[PET-OMat-S (machine-learned potential)] WNb2HfN2 (P4mm, tetragonal), sulfur substitutional on nitrogen (S(N)) (next to 4 Hf, 1 Nb and 1 W), 1 in 8: substitution energy = 2.31 eV
[HSE06 hybrid DFT] Pd5Se4 (001) (P2_1/c, monoclinic), 10.8 Å film: work function = 5.39 eV
[BEEF-vdW] Ta3Nb2C5 (Immm): density of states within about 0.4 eV of the Fermi level = 0.349 states/eV per atom
[HSE06 hybrid DFT] AuTe2Cl (010) (Cm, monoclinic), 8.0 Å film: computed smallest direct gap = 0.629 eV
[r2SCAN meta-GGA] Cd2Zn2S3Te (R3m), Se substituting for Te, 1 in 4: lattice constant a = 4.057 Å, lattice constant c = 40.64 Å, mean distance from the doped site to its 4 nearest neighbours = 2.616 Å, change in volume per atom = -1.414 %
[r2SCAN meta-GGA] SnSc6Se5 (C2/m, monoclinic), indium substitutional on scandium (In(Sc)) (site 1 of 2), 1 in 24: substitution energy = 2.64 eV
[DFT (PBEsol)] Zn3Cd3TeS3Se2 (Cm, monoclinic): transverse speed of sound in a polycrystal = 2.038 km/s, elastic Debye temperature = 235.0 K, hole mass (harmonic mean over directions) = 0.238 m_e
[SCAN+rVV10] SnInAu (F-43m, cubic) (remark: doubtful: it includes the strain energy of another functional's geometry): energy of formation = -0.27 eV per atom
[DFT (PBEsol)] HfGa2CdO6 (P-3m1, trigonal): volume = 11.7 Å³ per atom
[r2SCAN meta-GGA] mullite-type Fe4Bi2O9, magnesium substitutional on bismuth (Mg(Bi)), 1 in 4 (remark: not the ground state): net spin moment of the cell = 39 μB, largest spin moment on one atom = 4.030 μB
[HSE12s] InNbS2 (11-20) (P-6m2, hexagonal), 6.6 Å film (remark: doubtful: it includes the strain energy of another functional's geometry): surface energy = 1.09 J/m²
[MACE-MPA-0 (machine-learned potential)] Ir2Sr2Ba2O9 (P-3m1, trigonal): bulk modulus = 75 GPa
[HSE06 hybrid DFT] vacancy-ordered double perovskite rubidium hexaiodotellurate (P4/mnc, tetragonal), neutral iodine monovacancy (V(I)) (3-fold site), 36-atom cell, from the pure elements: defect formation energy = 0.94 eV
[DFT (PBEsol)] L10 FeNi (P4/mmm, tetragonal), silver substitutional on iron (Ag(Fe)), 1 in 16: substitution energy = 1.23 eV
[MACE-MPA-0 (machine-learned potential)] Sn4Ge5Si7 (P3m1, trigonal), neutral germanium monovacancy (V(Ge)) (site 5 of 5), 48-atom cell, from the pure elements: defect formation energy = 0.63 eV
[HISS+SOC] Hg2SeTe (P-4m2, tetragonal) (remark: doubtful: the gap is so narrow that the bands may be crossed or inverted): computed smallest direct gap = 0.140 eV
[HISS] K2MnHgCl6 (P-1), (110) surface, 14.4 Å film (remark: not the ground state): largest spin moment on one atom = 4.523 μB
[r²SCAN+rVV10+SOC] CuCoIrSi (F-43m, cubic): density of states within about 0.4 eV of the Fermi level = 0.568 states/eV per atom
[DFT (PBEsol)] AgCu8Au9 (Cm, monoclinic), far pair (remark: doubtful: the cell, or its vacuum, may be too small for this result): interaction energy of the pair (negative for attraction) = 0.083 eV
[r²SCAN+D3(BJ)-ATM] Mg2VRh5B2 (P4/mbm), neutral Rh-on-V antisite, 40-atom cell, from the pure elements (remark: doubtful: it includes the strain energy of another functional's geometry): defect formation energy = 1.25 eV
[r2SCAN meta-GGA] AlGa2Ir3 (P4/mmm, tetragonal), indium substitutional on gallium (In(Ga)), 1 in 8: lattice constant a = 2.977 Å, lattice constant c = 9.457 Å, mean distance from the doped site to its 8 nearest neighbours = 2.722 Å, change in volume per atom = 1.953 %
[r2SCAN meta-GGA] Ga2NiRhSr (I-4m2, tetragonal), cobalt substitutional on rhodium (Co(Rh)), 1 in 5: substitution energy = 1.47 eV
[DFT (PBEsol)] L12 Ni3Pt (Pm-3m, cubic): net spin moment of the cell = 19.28 μB, largest spin moment on one atom = 0.709 μB
[r2SCAN meta-GGA] Sc2S2Se (100) (Immm, orthorhombic), 7.4 Å film: ionization potential = 5.38 eV